DFT results

With HSE06, we obtain for the (1 0 1) face of LaAgF4 in P4/mmm (9.9 Å film) a theoretical smallest direct gap of 4.837 eV.